{"compound": "GaAlP2", "space_group": "P3m1", "system": "(11-20) surface, 7.8 Å film", "method": "PBE", "ionization energy [eV]": 5.7}
{"compound": "In2AsO5", "space_group": "P-1", "method": "PBE", "atomic volume [Å³ per atom]": 14}
{"compound": "AuAg", "space_group": "#166", "system": "neutral silver vacancy (V(Ag)), 32-atom supercell, Au-rich conditions", "method": "PET-OMAD-S (machine-learned potential)", "formation energy E_f [eV]": 0.7}
{"compound": "W4MoS5Se5", "space_group": "Cm", "method": "PBE+D3(BJ)", "theoretical maximum bandgap in the neighbourhood of the Fermi energy [eV]": 0.857, "theoretical gap between the highest occupied and lowest unoccupied levels [eV]": 0.857}